Simulation summary

According to r2SCAN, TiNb4MoAl2 (P-4m2) has a net magnetization of 0.0 μ_B/atom.

According to r²SCAN+U, LiFe2GaRh2O8 (P4_32_12, No. 96) has a net magnetization of 0.0 μ_B/atom.